DFT results

compound & space group & theory & formation energy [eV/atom] \\
\hline
Rh5NiAl6 & Cmmm & SevenNet-l3i5 (machine-learned potential) & -1.04 \\
Hf$_{3}$PtS$_{6}$Se$_{2}$ & C2/m, #12 & rev-vdW-DF2 & -1.27 \\
CrH$_{6}$Rb$_{3}$ & Fm$\bar{3}$m, #225 & N12 & 0.02 \\
Ga$_{3}$La$_{2}$PdRh$_{2}$ & Amm2, #38 & r2SCAN & -0.90 \\